Relaxed structures from a DFT study of the reaction O-AlMe2* + iPrOH → O-AlMe(OiPr)* + CH4 (co-reactant's ligand exchange; following O-H* + AlMe3 → O-AlMe2* + CH4; the grafted Al is bonded to one O and one OH of the surface) on α-cristobalite SiO2(101) with 4.9 single silanols per nm²

They can include metastable forms, forms that only their symmetry keeps from distorting, and reference structures, such as a clean host or a free molecule. Many lattices were held, and may come from another functional. Learned potentials proposed many of the starting structures, and made any amorphous part.

A slab (1 Al, 5 C, 29 H, 65 O and 32 Si atoms), relaxed in r2SCAN+rVV10 with the first 40 atoms held:
132
Lattice="12.8567 0 0 -2.0524 12.6918 0 0 0 25" pbc="T T F"
H 7.08 2.814 6
H 3.353 5.987 6
H -0.375 9.16 6
H 8.755 12.333 6
H 1.73 0.184 6.474
H 10.859 3.357 6.474
H 7.132 6.53 6.474
H 3.405 9.703 6.474
O 5.86 1.102 7.332
O 2.133 4.275 7.332
O 11.262 7.448 7.332
O 7.535 10.621 7.332
Si 6.589 2.542 7.355
Si 2.862 5.715 7.355
Si -0.866 8.888 7.355
Si 8.264 12.061 7.355
Si 2.254 0.295 7.843
O 9.267 0.518 7.774
Si 11.383 3.467 7.843
O 5.539 3.691 7.774
Si 7.656 6.64 7.843
O 1.812 6.864 7.774
Si 3.929 9.813 7.843
O 10.941 10.037 7.774
O 0 2.816 7.898
O 9.129 5.989 7.898
O 5.402 9.162 7.898
O 1.675 12.335 7.898
Si 5.232 0.017 8.345
O 2.383 1.84 8.29
Si 1.505 3.19 8.345
O 11.512 5.013 8.29
Si 10.634 6.363 8.345
O 7.785 8.186 8.29
Si 6.907 9.536 8.345
O 4.058 11.358 8.29
O 7.806 2.577 8.414
O 4.078 5.75 8.414
O 0.351 8.923 8.414
O 9.481 12.096 8.414
Si 9.103 1.72 8.846
Si 5.382 4.896 8.845
Si 10.773 11.236 8.849
O 10.411 2.671 8.867
O 6.683 5.851 8.866
Si 1.65 8.067 8.86
O 2.956 9.017 8.865
O -0.776 12.189 8.869
O 5.251 0.618 9.848
O 1.56 3.787 9.848
O 10.681 7.009 9.821
O 6.941 10.18 9.821
O 8.867 1.154 10.337
O 5.214 4.322 10.345
O 10.508 10.653 10.33
O 1.456 7.512 10.368
O 0.104 2.102 11.248
O 9.278 5.281 11.199
O 5.489 8.505 11.22
Si 4.626 0.343 11.313
Si 0.901 3.51 11.29
Si 10.027 6.716 11.259
Si 6.282 9.917 11.265
O 1.774 11.634 11.294
O -0.115 4.718 11.626
O 8.975 7.884 11.616
O 5.268 11.12 11.617
O 3.627 1.573 11.672
Si 11.056 10.789 11.846
Si 9.405 1.326 11.851
Si 5.725 4.55 11.863
Si 1.938 7.697 11.909
O -0.333 10.145 11.936
O 10.866 0.656 11.978
O 7.19 3.924 12.112
O 3.42 7.08 12.106
Si 12.393 1.029 12.325
O 9.57 2.882 12.266
O 5.822 6.11 12.255
O -1.674 12.345 12.285
O 5.79 0.367 12.441
Si 8.745 4.268 12.353
O 11.189 6.727 12.385
Si 4.959 7.475 12.36
O 2.027 9.24 12.364
O 7.453 9.905 12.38
Si 1.151 10.611 12.409
O 2.041 3.494 12.45
O 8.377 0.575 12.838
Si 3.434 2.742 12.763
O 4.673 3.769 12.812
Si -0.352 5.86 12.752
O 0.918 6.85 12.846
Si 8.753 9.022 12.751
O 10.041 9.999 12.832
Si 5.087 12.226 12.791
O 12.549 1.709 13.803
O 8.967 4.977 13.807
O 5.136 8.163 13.825
O 1.163 11.312 13.827
H 9.877 4.949 14.142
O -0.71 5.122 14.166
H 6.044 8.237 14.154
O 8.405 8.308 14.173
O 5.004 11.529 14.246
O 3.296 2.117 14.284
H -0.384 4.218 14.259
H 8.69 7.392 14.277
H 4.643 10.636 14.289
H 0.174 1.141 14.425
H 4.118 1.761 14.65
H 2.188 1.166 15.05
O 1.659 0.426 15.466
Al 0.877 11.607 15.513
H 5.173 0.222 15.595
H -1.034 9.921 15.915
H 0.659 2.836 16.197
H 11.94 0.81 16.319
C 2.419 12.518 16.342
C -0.105 10.19 16.433
H 0.504 9.277 16.461
C 1.187 0.837 16.814
H 2.317 2.685 16.818
H 10.553 11.922 16.795
C 1.289 2.338 16.941
H 3.024 11.822 16.934
C 12.641 0.304 16.988
H 4.216 0.647 17.026
H 1.863 0.354 17.528
H -0.366 10.412 17.474
H 0.943 2.642 17.931
H 12.314 0.479 18.015

A slab (1 Al, 5 C, 29 H, 65 O and 32 Si atoms), relaxed in r2SCAN+rVV10 with the first 40 atoms held:
132
Lattice="12.8567 0 0 -2.0524 12.6918 0 0 0 25" pbc="T T F"
H 7.08 2.814 6
H 3.353 5.987 6
H -0.375 9.16 6
H 8.755 12.333 6
H 1.73 0.184 6.474
H 10.859 3.357 6.474
H 7.132 6.53 6.474
H 3.405 9.703 6.474
O 5.86 1.102 7.332
O 2.133 4.275 7.332
O 11.262 7.448 7.332
O 7.535 10.621 7.332
Si 6.589 2.542 7.355
Si 2.862 5.715 7.355
Si -0.866 8.888 7.355
Si 8.264 12.061 7.355
Si 2.254 0.295 7.843
O 9.267 0.518 7.774
Si 11.383 3.467 7.843
O 5.539 3.691 7.774
Si 7.656 6.64 7.843
O 1.812 6.864 7.774
Si 3.929 9.813 7.843
O 10.941 10.037 7.774
O 0 2.816 7.898
O 9.129 5.989 7.898
O 5.402 9.162 7.898
O 1.675 12.335 7.898
Si 5.232 0.017 8.345
O 2.383 1.84 8.29
Si 1.505 3.19 8.345
O 11.512 5.013 8.29
Si 10.634 6.363 8.345
O 7.785 8.186 8.29
Si 6.907 9.536 8.345
O 4.058 11.358 8.29
O 7.806 2.577 8.414
O 4.078 5.75 8.414
O 0.351 8.923 8.414
O 9.481 12.096 8.414
Si 5.382 4.895 8.85
Si 10.772 11.237 8.844
Si 9.105 1.72 8.851
O 10.41 2.673 8.866
O 6.682 5.851 8.864
Si 1.651 8.067 8.857
O 2.955 9.02 8.865
O -0.774 12.185 8.87
O 5.233 0.626 9.847
O 1.547 3.795 9.84
O 10.682 7.011 9.819
O 6.958 10.184 9.817
O 8.897 1.153 10.347
O 10.486 10.645 10.318
O 5.214 4.328 10.351
O 1.464 7.513 10.366
O 9.284 5.275 11.197
O 5.496 8.506 11.197
Si 4.619 0.383 11.325
O 0.126 2.104 11.273
Si 0.911 3.523 11.295
Si 10.028 6.712 11.256
Si 6.292 9.915 11.254
O 1.763 11.668 11.315
O -0.12 4.728 11.622
O 8.971 7.88 11.609
O 5.28 11.117 11.601
O 3.625 1.6 11.706
Si 11.045 10.78 11.824
Si 9.422 1.325 11.869
Si 5.715 4.552 11.876
Si 1.945 7.703 11.904
O -0.342 10.126 11.891
O 10.89 0.678 12.03
O 7.188 3.934 12.113
O 3.429 7.105 12.118
O 9.561 2.883 12.285
O 5.83 6.12 12.255
Si 4.975 7.485 12.349
O -1.658 12.328 12.271
O 5.805 0.376 12.426
Si 12.43 1.031 12.36
O 2.061 3.549 12.43
Si 8.741 4.271 12.356
O 11.189 6.738 12.382
O 2.028 9.254 12.35
O 7.455 9.898 12.381
Si 1.133 10.606 12.366
Si -0.349 5.871 12.745
Si 8.756 9.013 12.746
O 8.388 0.555 12.839
Si 3.428 2.762 12.826
O 4.67 3.794 12.833
O 0.92 6.867 12.842
O 10.047 9.988 12.829
Si 5.085 12.221 12.775
O -0.221 1.66 13.844
O 8.971 4.998 13.804
O 5.184 8.204 13.803
O 1.075 11.27 13.819
H 9.88 4.955 14.139
H 6.091 8.186 14.144
O -0.707 5.16 14.172
O 8.418 8.293 14.17
H 4.899 10.515 14.187
O 4.932 11.48 14.211
O 3.348 2.189 14.331
H -0.301 4.3 14.331
H 8.687 7.368 14.254
H 0.387 1.15 14.422
H 2.603 1.635 14.632
Al 0.453 11.579 15.36
O 1.618 0.387 15.503
H 4.312 0.403 15.576
H 2.784 11.401 15.994
H 0.513 2.756 16.158
H 11.891 0.662 16.26
C 2.676 12.431 16.343
H -0.775 9.618 16.368
H 5.744 0.101 16.504
C 0.132 10.17 16.642
H 0.951 9.445 16.652
C 1.116 0.792 16.807
H 2.183 2.677 16.754
C 1.168 2.304 16.908
H 10.51 11.844 16.905
C 12.573 0.241 17.003
H 2.125 12.488 17.283
H 1.778 0.366 17.576
H -0.009 10.528 17.667
H 0.823 2.625 17.894
H 12.199 0.499 17.998

A slab (1 Al, 5 C, 29 H, 65 O and 32 Si atoms), relaxed in r2SCAN+rVV10 with the first 40 atoms held:
132
Lattice="12.8567 0 0 -2.0524 12.6918 0 0 0 25" pbc="T T F"
H 7.08 2.814 6
H 3.353 5.987 6
H -0.375 9.16 6
H 8.755 12.333 6
H 1.73 0.184 6.474
H 10.859 3.357 6.474
H 7.132 6.53 6.474
H 3.405 9.703 6.474
O 5.86 1.102 7.332
O 2.133 4.275 7.332
O 11.262 7.448 7.332
O 7.535 10.621 7.332
Si 6.589 2.542 7.355
Si 2.862 5.715 7.355
Si -0.866 8.888 7.355
Si 8.264 12.061 7.355
Si 2.254 0.295 7.843
O 9.267 0.518 7.774
Si 11.383 3.467 7.843
O 5.539 3.691 7.774
Si 7.656 6.64 7.843
O 1.812 6.864 7.774
Si 3.929 9.813 7.843
O 10.941 10.037 7.774
O 0 2.816 7.898
O 9.129 5.989 7.898
O 5.402 9.162 7.898
O 1.675 12.335 7.898
Si 5.232 0.017 8.345
O 2.383 1.84 8.29
Si 1.505 3.19 8.345
O 11.512 5.013 8.29
Si 10.634 6.363 8.345
O 7.785 8.186 8.29
Si 6.907 9.536 8.345
O 4.058 11.358 8.29
O 7.806 2.577 8.414
O 4.078 5.75 8.414
O 0.351 8.923 8.414
O 9.481 12.096 8.414
Si 1.648 8.064 8.849
Si 9.106 1.72 8.855
O 10.408 2.675 8.866
Si 5.377 4.892 8.854
O 6.681 5.848 8.866
O 2.956 9.015 8.867
Si 10.785 11.238 8.854
O -0.776 12.2 8.863
O 5.245 0.678 9.818
O 1.529 3.837 9.819
O 10.639 7.009 9.825
O 6.918 10.168 9.828
O 1.42 7.466 10.33
O 8.923 1.149 10.361
O 5.182 4.321 10.353
O 10.631 10.656 10.354
O 0.062 2.173 11.226
O 9.206 5.329 11.238
O 1.767 11.672 11.2
Si 4.569 0.41 11.257
Si 0.85 3.589 11.254
Si 9.984 6.75 11.272
O 5.503 8.499 11.286
Si 6.277 9.919 11.284
O 3.551 1.609 11.623
O -0.17 4.795 11.583
O 8.956 7.943 11.646
O 5.251 11.126 11.619
Si 9.403 1.359 11.895
Si 5.654 4.524 11.891
Si 1.921 7.677 11.854
Si -1.727 10.879 11.884
O 3.388 7.027 12.049
O 7.128 3.912 12.126
O 10.873 0.752 12.157
O 2.082 9.235 12.217
O -0.261 10.282 12.163
O -1.649 12.451 12.247
O 9.501 2.92 12.291
O 5.771 6.085 12.287
O 5.755 0.446 12.368
Si 12.426 1.131 12.374
O 2.007 3.609 12.382
Si 8.668 4.302 12.38
O 11.15 6.775 12.392
Si 4.911 7.449 12.378
O 7.467 9.978 12.379
Si 1.305 10.652 12.397
Si -0.389 5.907 12.743
Si 5.014 12.28 12.722
O 8.355 0.554 12.844
Si 3.323 2.747 12.759
O 4.609 3.727 12.835
O 0.883 6.904 12.83
Si 8.787 9.114 12.751
O 10.062 10.098 12.821
O -0.188 1.815 13.835
O 8.861 5.007 13.837
O 5.129 8.129 13.833
O 1.701 11.322 13.781
H 0.727 1.779 14.157
O 2.929 2.09 14.191
H 9.769 5.031 14.173
O -0.734 5.175 14.156
O 8.534 8.494 14.241
O 4.664 11.561 14.169
H -0.377 4.29 14.297
H 8.401 7.54 14.301
H 4.402 8.287 14.447
H 3.517 1.449 14.613
H 5.435 11.003 14.633
H 7.899 12.428 14.685
H 6.969 9.617 14.935
Al 2.937 11.343 15.031
H 9.066 11.141 15.057
H 2.727 8.774 15.242
O 6.437 10.303 15.379
C 8.34 11.837 15.489
H 5.23 1.192 15.613
C 3.085 9.581 15.899
C 4.873 0.284 16.12
H 8.884 12.516 16.151
H 4.088 9.325 16.262
C 7.275 11.092 16.268
H 3.867 0.491 16.506
H 6.571 11.804 16.712
H 2.428 9.53 16.777
H 8.524 9.457 16.892
H 5.511 0.192 17.008
C 7.847 10.189 17.341
H 7.052 9.658 17.868
H 8.415 10.777 18.066

A slab (1 Al, 5 C, 29 H, 65 O and 32 Si atoms), relaxed in r2SCAN+rVV10 with the first 40 atoms held:
132
Lattice="12.8567 0 0 -2.0524 12.6918 0 0 0 25" pbc="T T F"
H 7.08 2.814 6
H 3.353 5.987 6
H -0.375 9.16 6
H 8.755 12.333 6
H 1.73 0.184 6.474
H 10.859 3.357 6.474
H 7.132 6.53 6.474
H 3.405 9.703 6.474
O 5.86 1.102 7.332
O 2.133 4.275 7.332
O 11.262 7.448 7.332
O 7.535 10.621 7.332
Si 6.589 2.542 7.355
Si 2.862 5.715 7.355
Si -0.866 8.888 7.355
Si 8.264 12.061 7.355
Si 2.254 0.295 7.843
O 9.267 0.518 7.774
Si 11.383 3.467 7.843
O 5.539 3.691 7.774
Si 7.656 6.64 7.843
O 1.812 6.864 7.774
Si 3.929 9.813 7.843
O 10.941 10.037 7.774
O 0 2.816 7.898
O 9.129 5.989 7.898
O 5.402 9.162 7.898
O 1.675 12.335 7.898
Si 5.232 0.017 8.345
O 2.383 1.84 8.29
Si 1.505 3.19 8.345
O 11.512 5.013 8.29
Si 10.634 6.363 8.345
O 7.785 8.186 8.29
Si 6.907 9.536 8.345
O 4.058 11.358 8.29
O 7.806 2.577 8.414
O 4.078 5.75 8.414
O 0.351 8.923 8.414
O 9.481 12.096 8.414
Si 9.107 1.72 8.85
O 10.409 2.676 8.866
Si 5.38 4.894 8.853
O 6.682 5.849 8.865
Si 1.65 8.066 8.858
O 2.955 9.019 8.865
Si 10.774 11.236 8.85
O -0.774 12.187 8.868
O 5.252 0.638 9.836
O 1.534 3.815 9.833
O 10.668 7.008 9.821
O 6.937 10.182 9.822
O 10.506 10.658 10.332
O 8.923 1.147 10.351
O 5.203 4.334 10.36
O 1.461 7.497 10.359
O 9.232 5.313 11.215
O 5.492 8.492 11.214
Si 4.59 0.38 11.286
O 0.122 2.119 11.258
Si 0.884 3.549 11.283
Si 10.002 6.738 11.258
Si 6.28 9.906 11.26
O 1.759 11.66 11.267
O 3.598 1.605 11.635
O -0.15 4.745 11.622
O 8.962 7.924 11.601
O 5.251 11.103 11.616
Si 11.057 10.809 11.846
Si 9.427 1.352 11.876
Si 5.685 4.541 11.893
Si 1.931 7.706 11.899
O -0.336 10.154 11.936
O 10.892 0.727 12.11
O 7.159 3.931 12.14
O 3.411 7.097 12.127
O 9.535 2.911 12.275
O 5.79 6.103 12.297
O 2.035 9.258 12.313
O -1.656 12.366 12.265
O 5.776 0.409 12.401
Si 12.447 1.066 12.379
O 2.044 3.582 12.411
Si 8.71 4.295 12.37
O 11.16 6.754 12.386
Si 4.952 7.482 12.37
O 7.437 9.928 12.388
Si 1.155 10.624 12.382
Si -0.378 5.889 12.749
Si 8.748 9.049 12.749
Si 5.062 12.258 12.724
O 8.371 0.569 12.826
Si 3.377 2.739 12.772
O 4.645 3.745 12.839
O 0.896 6.879 12.836
O 10.032 10.028 12.833
O 8.944 4.996 13.826
O 5.166 8.223 13.813
O 1.193 11.314 13.803
O -0.202 1.731 13.852
O 3.09 2.064 14.221
H 9.858 4.967 14.15
O -0.747 5.185 14.174
H 6.07 8.189 14.161
O 8.387 8.326 14.164
H 4.831 10.596 14.223
O 4.838 11.565 14.202
H 0.66 1.579 14.265
H 8.722 7.43 14.297
H -0.332 4.337 14.368
H 3.635 1.303 14.473
H 3.556 12.272 15.018
H 5.678 2.461 15.304
Al 1.354 11.321 15.54
O 2.767 12.648 15.499
H 7.092 1.423 15.604
H 3.142 9.458 15.833
H 1.526 8.793 15.867
C 6.197 1.863 16.056
H 1.929 0.646 16.245
C 2.127 9.648 16.205
H -1.063 11.855 16.18
C -0.088 12.264 16.473
C 5.299 0.782 16.619
H 6.521 2.529 16.858
H 4.381 1.216 17.027
H 4.812 12.119 17.214
H 2.172 9.579 17.298
H -0.036 12.175 17.564
C 3.925 12.593 17.645
H 3.252 11.812 18.004
H 6.295 0.505 18.499

A slab (1 Al, 5 C, 29 H, 65 O and 32 Si atoms), relaxed in r2SCAN+rVV10 with the first 40 atoms held:
132
Lattice="12.8567 0 0 -2.0524 12.6918 0 0 0 25" pbc="T T F"
H 7.08 2.814 6
H 3.353 5.987 6
H -0.375 9.16 6
H 8.755 12.333 6
H 1.73 0.184 6.474
H 10.859 3.357 6.474
H 7.132 6.53 6.474
H 3.405 9.703 6.474
O 5.86 1.102 7.332
O 2.133 4.275 7.332
O 11.262 7.448 7.332
O 7.535 10.621 7.332
Si 6.589 2.542 7.355
Si 2.862 5.715 7.355
Si -0.866 8.888 7.355
Si 8.264 12.061 7.355
Si 2.254 0.294 7.843
O 9.266 0.518 7.774
Si 11.383 3.467 7.843
O 5.539 3.691 7.774
Si 7.656 6.64 7.843
O 1.812 6.864 7.774
Si 3.929 9.813 7.843
O 10.942 10.037 7.774
O 0 2.816 7.898
O 9.129 5.989 7.898
O 5.402 9.162 7.898
O 1.675 12.335 7.898
Si 5.232 0.017 8.345
O 2.383 1.84 8.29
Si 1.505 3.19 8.345
O 11.512 5.013 8.29
Si 10.634 6.363 8.345
O 7.785 8.186 8.29
Si 6.907 9.536 8.345
O 4.058 11.358 8.29
O 7.806 2.577 8.414
O 4.078 5.75 8.414
O 0.351 8.923 8.414
O 9.48 12.096 8.414
Si 1.648 8.064 8.849
Si 9.106 1.719 8.855
O 10.408 2.674 8.867
Si 5.378 4.893 8.854
O 6.681 5.848 8.867
O 2.956 9.016 8.868
Si 10.785 11.239 8.854
O -0.776 12.201 8.864
O 5.247 0.68 9.817
O 1.531 3.837 9.819
O 10.638 7.009 9.826
O 6.92 10.172 9.827
O 1.421 7.464 10.33
O 8.924 1.148 10.361
O 5.183 4.323 10.355
O 10.633 10.655 10.353
O 0.064 2.173 11.229
O 9.215 5.325 11.245
O 1.77 11.672 11.2
Si 4.572 0.41 11.256
Si 0.854 3.589 11.255
Si 9.99 6.748 11.277
O 5.517 8.493 11.281
Si 6.283 9.918 11.283
O 3.555 1.608 11.627
O -0.165 4.796 11.586
O 5.252 11.118 11.627
O 8.96 7.937 11.657
Si 9.407 1.354 11.895
Si 5.659 4.523 11.891
Si 1.928 7.676 11.851
Si -1.722 10.878 11.882
O 3.396 7.026 12.043
O 7.132 3.909 12.125
O 10.877 0.747 12.155
O 2.089 9.233 12.213
O -0.256 10.28 12.161
O -1.643 12.449 12.246
O 9.504 2.914 12.295
O 5.775 6.082 12.293
O 5.76 0.446 12.366
Si 12.43 1.128 12.374
O 2.011 3.609 12.383
Si 8.673 4.297 12.384
O 11.159 6.778 12.393
Si 4.918 7.449 12.374
O 7.475 9.981 12.375
Si 1.31 10.648 12.394
Si -0.381 5.91 12.745
Si 5.016 12.278 12.724
O 8.36 0.548 12.846
Si 3.327 2.748 12.761
O 4.615 3.725 12.838
O 0.894 6.903 12.832
Si 8.792 9.116 12.754
O 10.07 10.096 12.821
O -0.188 1.807 13.838
O 8.862 4.996 13.844
O 5.13 8.146 13.822
O 1.704 11.314 13.781
H 0.726 1.772 14.161
O 2.934 2.097 14.195
H 9.769 5.023 14.181
O -0.726 5.18 14.16
O 8.534 8.512 14.249
O 4.662 11.571 14.176
H -0.362 4.298 14.305
H 8.402 7.559 14.322
H 4.409 8.266 14.451
H 3.526 1.468 14.627
H 5.437 11.036 14.648
H 7.909 12.545 14.818
H 6.982 9.645 14.906
H 9.039 11.181 14.94
Al 2.933 11.342 15.037
H 2.72 8.782 15.25
O 6.469 10.324 15.38
C 8.385 11.844 15.509
H 5.228 1.187 15.631
C 3.099 9.582 15.903
C 4.838 0.284 16.123
H 4.116 9.328 16.225
H 9.011 12.417 16.198
C 7.337 11.067 16.28
H 8 0.014 16.469
H 3.814 0.499 16.457
H 2.475 9.524 16.803
H 7.819 10.325 16.927
H 5.427 0.19 17.043
C 6.433 11.958 17.103
H 5.659 11.372 17.605
H 7.016 12.486 17.861

A slab (1 Al, 4 C, 25 H, 65 O and 32 Si atoms), relaxed in r2SCAN+rVV10 with the first 40 atoms held:
127
Lattice="12.8567 0 0 -2.0524 12.6918 0 0 0 25" pbc="T T F"
H 7.08 2.814 6
H 3.353 5.987 6
H -0.375 9.16 6
H 8.755 12.333 6
H 1.73 0.184 6.474
H 10.859 3.357 6.474
H 7.132 6.53 6.474
H 3.405 9.703 6.474
O 5.86 1.102 7.332
O 2.133 4.275 7.332
O 11.262 7.448 7.332
O 7.535 10.621 7.332
Si 6.589 2.542 7.355
Si 2.862 5.715 7.355
Si -0.866 8.888 7.355
Si 8.264 12.061 7.355
Si 2.254 0.295 7.843
O 9.267 0.518 7.774
Si 11.383 3.467 7.843
O 5.539 3.691 7.774
Si 7.656 6.64 7.843
O 1.812 6.864 7.774
Si 3.929 9.813 7.843
O 10.941 10.037 7.774
O 0 2.816 7.898
O 9.129 5.989 7.898
O 5.402 9.162 7.898
O 1.675 12.335 7.898
Si 5.232 0.017 8.345
O 2.383 1.84 8.29
Si 1.505 3.19 8.345
O 11.512 5.013 8.29
Si 10.634 6.363 8.345
O 7.785 8.186 8.29
Si 6.907 9.536 8.345
O 4.058 11.358 8.29
O 7.806 2.577 8.414
O 4.078 5.75 8.414
O 0.351 8.923 8.414
O 9.481 12.096 8.414
Si 9.106 1.719 8.856
O 10.407 2.675 8.866
Si 5.379 4.895 8.854
O 6.681 5.85 8.864
Si 1.65 8.064 8.851
O 2.954 9.02 8.865
Si 10.782 11.236 8.856
O -0.776 12.196 8.864
O 5.216 0.675 9.818
O 1.519 3.832 9.823
O 10.647 7.003 9.825
O 6.938 10.191 9.818
O 1.456 7.461 10.335
O 8.922 1.146 10.364
O 5.197 4.345 10.362
O 10.603 10.649 10.351
O 0.034 2.197 11.245
O 5.45 8.528 11.2
Si 6.253 9.931 11.245
Si 4.519 0.465 11.258
Si 0.833 3.609 11.262
O 9.179 5.352 11.252
Si 9.967 6.77 11.264
O 1.682 11.745 11.254
O 3.552 1.7 11.614
O -0.181 4.832 11.569
O 8.948 7.983 11.586
O 5.222 11.138 11.571
Si 9.39 1.366 11.903
Si 5.641 4.572 11.904
Si 1.916 7.72 11.867
Si 11.071 10.875 11.89
O 3.389 7.111 12.137
O 10.856 0.772 12.188
O 7.108 3.957 12.181
O 2.048 9.291 12.175
O -0.323 10.269 12.176
O -1.685 12.449 12.229
O 5.734 0.478 12.344
O 9.465 2.929 12.287
O 5.775 6.142 12.283
Si 12.416 1.142 12.391
O 1.973 3.641 12.404
Si 8.659 4.324 12.401
O 11.121 6.8 12.398
Si 4.929 7.511 12.361
O 7.393 9.962 12.391
Si 1.231 10.675 12.409
Si -0.403 5.942 12.732
Si 8.726 9.103 12.739
Si 4.984 12.3 12.654
O 8.327 0.548 12.838
Si 3.305 2.8 12.795
O 4.569 3.82 12.842
O 0.861 6.947 12.823
O 9.991 10.104 12.826
O 5.159 8.27 13.797
O 1.594 11.279 13.832
O -0.167 1.802 13.853
O 8.914 5.009 13.859
O -0.752 5.209 14.145
O 4.559 11.503 14.082
H 0.751 1.764 14.168
O 2.977 2.126 14.214
H 9.83 4.974 14.174
H 6.052 8.182 14.163
O 8.366 8.381 14.155
H 4.927 10.607 14.185
H -0.312 4.373 14.338
H 8.758 7.517 14.329
H 6.758 2.254 14.603
H 3.673 1.557 14.674
Al 2.812 11.627 15.008
O 4.799 0.641 15.34
H 5.5 3.254 15.343
C 6.287 2.523 15.552
H 3.366 9.35 16.045
C 5.703 1.3 16.237
H 7.04 2.999 16.186
C 3.112 10.344 16.433
H 6.525 0.606 16.476
H 2.212 10.215 17.045
H 3.918 10.639 17.114
H 4.139 2.324 17.301
C 4.974 1.651 17.522
H 4.578 0.751 17.998
H 5.644 2.151 18.226

A slab (1 Al, 4 C, 25 H, 65 O and 32 Si atoms), relaxed in r2SCAN+rVV10 with the first 40 atoms held:
127
Lattice="12.8567 0 0 -2.0524 12.6918 0 0 0 25" pbc="T T F"
H 7.08 2.814 6
H 3.353 5.987 6
H -0.375 9.16 6
H 8.755 12.333 6
H 1.73 0.184 6.474
H 10.859 3.357 6.474
H 7.132 6.53 6.474
H 3.405 9.703 6.474
O 5.86 1.102 7.332
O 2.133 4.275 7.332
O 11.262 7.448 7.332
O 7.535 10.621 7.332
Si 6.589 2.542 7.355
Si 2.862 5.715 7.355
Si -0.866 8.888 7.355
Si 8.264 12.061 7.355
Si 2.254 0.295 7.843
O 9.267 0.518 7.774
Si 11.383 3.467 7.843
O 5.539 3.691 7.774
Si 7.656 6.64 7.843
O 1.812 6.864 7.774
Si 3.929 9.813 7.843
O 10.941 10.037 7.774
O 0 2.816 7.898
O 9.129 5.989 7.898
O 5.402 9.162 7.898
O 1.675 12.335 7.898
Si 5.232 0.017 8.345
O 2.383 1.84 8.29
Si 1.505 3.19 8.345
O 11.512 5.013 8.29
Si 10.634 6.363 8.345
O 7.785 8.186 8.29
Si 6.907 9.536 8.345
O 4.058 11.358 8.29
O 7.806 2.577 8.414
O 4.078 5.75 8.414
O 0.351 8.923 8.414
O 9.481 12.096 8.414
Si 9.106 1.719 8.856
O 10.407 2.675 8.867
Si 5.379 4.895 8.855
O 6.682 5.849 8.864
Si 1.65 8.064 8.851
O 2.954 9.02 8.865
Si 10.783 11.237 8.856
O -0.776 12.197 8.864
O 5.223 0.674 9.817
O 1.519 3.836 9.82
O 10.646 7 9.826
O 6.936 10.191 9.818
O 1.452 7.465 10.337
O 8.921 1.146 10.363
O 5.192 4.349 10.365
O 10.604 10.652 10.353
O 0.041 2.193 11.239
O 5.456 8.516 11.196
Si 6.251 9.924 11.244
O 1.687 11.739 11.247
Si 4.522 0.459 11.254
Si 0.833 3.608 11.258
O 9.182 5.345 11.254
Si 9.967 6.765 11.266
O 3.552 1.694 11.603
O -0.186 4.826 11.567
O 8.946 7.977 11.588
O 5.211 11.123 11.575
Si 9.388 1.36 11.902
Si 5.635 4.569 11.909
Si 1.911 7.719 11.87
Si 11.071 10.875 11.894
O 3.386 7.112 12.137
O 10.858 0.774 12.185
O 7.104 3.958 12.18
O 2.042 9.289 12.187
O -0.323 10.273 12.18
O -1.687 12.449 12.239
O 5.735 0.475 12.345
O 9.456 2.92 12.296
O 5.764 6.136 12.299
Si 12.418 1.144 12.389
O 1.977 3.645 12.395
Si 8.656 4.319 12.403
O 11.12 6.796 12.4
Si 4.925 7.511 12.362
O 7.393 9.959 12.388
Si 1.232 10.678 12.412
Si -0.406 5.933 12.733
Si 8.725 9.099 12.738
Si 4.98 12.29 12.656
O 8.333 0.527 12.832
Si 3.3 2.79 12.786
O 4.572 3.801 12.847
O 0.858 6.939 12.824
O 9.99 10.1 12.826
O -0.167 1.817 13.846
O 5.151 8.283 13.792
O 1.598 11.298 13.825
O 8.908 5.007 13.861
O -0.751 5.194 14.143
O 4.556 11.494 14.085
H 0.752 1.776 14.161
O 2.955 2.099 14.194
H 9.824 4.975 14.177
H 6.043 8.197 14.162
O 8.365 8.378 14.155
H 4.896 10.583 14.164
H -0.339 4.338 14.312
H 8.744 7.507 14.321
H 6.204 2.645 14.516
H 3.626 1.483 14.63
Al 2.811 11.624 15.02
H 7.354 1.468 15.188
O 4.743 0.629 15.361
C 6.578 2.199 15.44
H 3.102 9.257 15.925
H 7.044 2.989 16.037
C 5.451 1.534 16.213
C 3.062 10.256 16.374
H 4.726 2.304 16.51
H 3.973 10.38 16.968
H 2.225 10.245 17.081
H 6.726 0.096 17.205
C 5.96 0.837 17.462
H 5.148 0.328 17.988
H 6.413 1.562 18.144
